First-principles data

At the LDA level, Ti3CrTe6 [R-3] (remark: doubtful: the run may have ended in a false, metastable or unconverged electronic or spin state) shows an enthalpy of formation of -0.59 eV per atom.
According to PET-OMat-S (machine-learned potential), Ga5Al3P5As3 [Pm] has an enthalpy of formation of -0.27 eV per atom.
According to HSE06, WRu4 [I4/m] (remark: doubtful: it includes the strain energy of another functional's geometry) has an enthalpy of formation of 0.06 eV per atom.
At the OFR2 level, MnCo3Al2 [P4/mmm] (remark: doubtful: it includes the strain energy of another functional's geometry) shows an enthalpy of formation of -0.43 eV per atom.